Simulation summary

| Formula | Space group | Case | Method | Remark | Result |
|---|---|---|---|---|---|
| Mg4Pd2GaAl | P-6m2 | Pt substituting for Pd (next to 3 Al and 8 Mg), 1 in 8 | SevenNet-0 (machine-learned potential) | - | substitution energy E_sub -0.84 eV |
| Ba-Ag-Ga compound BaAgGa₃ | #107 | (100) facet, 4.5 Å thick layer | DFT (PBEsol) | - | work function 3.58 eV |
| BSe | #164 | - | r²SCAN+D3(BJ) | - | average volume per atom 16.4 A^3/atom |
| Pb₄SnS₂Se₃(010) surface | #8 | 8.5 Å thick layer | r2SCAN meta-GGA | - | electron affinity (EA) 3.27 eV |
| Mg3Sc3Pd2Au | - | (10-10) film, about 12 Å thick (on the ordered crystal's own axes), with Ca for the outermost Mg | HSE06 hybrid DFT | - | density of states within about 0.2 eV of the Fermi energy 0.604 states/eV per atom |
| Au-Al compound Au₃Al₂ | #166 | neutral gold vacancy (V_Au) (12-fold site), 35-atom cell, Au-rich growth conditions | SOGGA | doubtful: it includes the strain energy of another functional's geometry | formation energy E_f 1.14 eV |
| inverse perovskite Ba3PbO | Pm-3m | Sb substituting for Pb, 1 in 7 | DFT (PBEsol) | - | substitution energy E_sub -0.94 eV |
| Ca-La-Zn compound CaLa₂Zn | #99 | - | r2SCAN meta-GGA | - | unit-cell parameter a 3.704 Å; lattice parameter c 9.367 Å; density 4.952 g cm⁻³; average nearest-neighbor distance 3.319 Å; closest atom–atom distance 3.178 Å |
| WFe₃Si₂ (tungsten iron silicide) | #123 | - | GAM | - | average volume per atom 11.0 A^3/atom |
| Pu-Al compound Pu₃Al | #99 | neutral plutonium vacancy (V_Pu) (4-fold site), 32-atom cell, Al-rich growth conditions | r2SCAN meta-GGA | doubtful: it includes the strain energy of another functional's geometry | formation energy E_f 0.85 eV |
| Ag-Cu compound AgCu₃ | #74 | (110) facet, 7.9 Å thick layer | r²SCAN+D3(BJ)-ATM+SOC | - | density of states within about 0.2 eV of the Fermi energy 0.318 states/eV per atom |
| InGeTe₃(010) surface | #11 | 4.2 Å thick layer | DFT (PBEsol) | - | density of states within about 0.2 eV of the Fermi energy 0.503 states/eV per atom |
| InGaSSe | #10 | - | DFT (PBEsol) | - | ΔH_f -0.50 eV per atom |
| double perovskite Ca₂ScSbO₆(010) surface | - | 11.3 Å thick layer | r2SCAN meta-GGA | - | specific surface energy 1.52 J/m2 |
| NiCu8Ga6 | R-3 | - | r2SCAN meta-GGA | - | unit-cell parameter a 6.898 Å; lattice parameter c 14.92 Å; density 7.982 g cm⁻³; average nearest-neighbor distance 2.466 Å; closest atom–atom distance 2.463 Å |
| Ba-Ca-Mg compound BaCa₂Mg | #99 | - | r²SCAN+SOC | - | density of states within about 0.2 eV of the Fermi energy 1.075 states/eV per atom; mean Fermi velocity ⟨v_F⟩ 2.733 10⁵ m/s |
| Mg₂SiO₄ | #164 | cobalt incorporated on the silicon sublattice (Co_Si), 1 out of 6 | HSE06 hybrid DFT | - | calculated energy gap between occupied and unoccupied states 3.062 eV; net spin magnetic moment per cell 5 Bohr magnetons; maximum site-projected spin moment 3.196 Bohr magnetons |
| Ta₂Nb₂V₃C₇ (tantalum niobium vanadium carbide) | #166 | silicon incorporated on the carbon sublattice (Si_C) (next to 6 V), 14.3% Si-doped | DFT (PBEsol) | - | density of states within about 0.4 eV of the Fermi energy 0.556 states/eV per atom |
| Ga₂Al₃As₅ (gallium aluminum arsenide) | #8 | (010) facet, 4.0 Å thick layer | HSE06 hybrid DFT | - | calculated band-gap energy 2.48 eV |
| Cu₂HgSiS₂Te₂ | #5 | zinc incorporated on the copper sublattice (Zn_Cu), 1 out of 8 | PET-MAD-S 1.6 (machine-learned potential) | - | substitution energy E_sub -0.31 eV |
| MgLaPtGe₂ (magnesium lanthanum platinum germanide) | #119 | - | HSE06 hybrid DFT | - | density of states within about 0.4 eV of the Fermi energy 0.203 states/eV per atom |
| NaYSSe(112̄0) surface | #160 | 6.0 Å thick layer | DFT (PBEsol) | - | specific surface energy 0.92 J/m2 |
| Ti2AgAl3 | Cmmm | - | DFT-LDA | - | lowest ω_opt(Γ) (< 0 if imaginary) 117.5 1/cm |
| Pd12CuIn3 | P4/mmm | - | DFT (PBEsol) | - | density of states within about 0.4 eV of the Fermi energy 0.801 states/eV per atom |
| Ba-Ag-Zn-Ga compound Ba₂Ag₄Zn₃Ga | #115 | neutral silver vacancy (V_Ag) (site 1 of 3), 30-atom host supercell | r²SCAN+SOC | - | density of states within about 0.4 eV of the Fermi energy 0.521 states/eV per atom |
| CsLaIn₂Br₆ (cesium lanthanum indium bromide) | #146 | neutral indium vacancy (V_In) (site 1 of 2), 30-atom host supercell | DFT (PBEsol) | doubtful: the moment doesn't fit the electron count, so bands are partly filled on this k-mesh | calculated max. energy gap near E_F 2.213 eV; calculated energy gap between occupied and unoccupied states 0.000 eV |
| Sc-Fe-Ru-Sn compound Sc₆FeRu₈Sn₃ | #8 | dopant pair: middle | r2SCAN meta-GGA | doubtful: the reference from which the result counts may be unsound | energy change ΔE on forming the pair from isolated defects 0.026 eV |
| In₂Al₂P₃Sb | #8 | - | r2SCAN meta-GGA | - | average volume per atom 25.0 A^3/atom |
| TaNb2SiC4 | P3m1 | - | DFT-LDA | - | density of states within about 0.4 eV of the Fermi energy 0.422 states/eV per atom |
| AgCuO₂ (silver copper oxide) | #14 | (001) facet, 7.2 Å thick layer | r2SCAN meta-GGA | - | calculated band-gap energy 0.00 eV |
| NbW3S6Se2 | Imm2 | Bi substituting for Se, 1 in 4 | BEEF-vdW | doubtful: it includes the strain energy of another functional's geometry | substitution energy E_sub 2.11 eV |
| Sr₂Zn₄In₃Ge (strontium zinc indium germanide) | #21 | lead incorporated on the indium sublattice (Pb_In) (4-fold site), 1 out of 9 | DFT (PBEsol) | - | substitution energy E_sub 0.20 eV |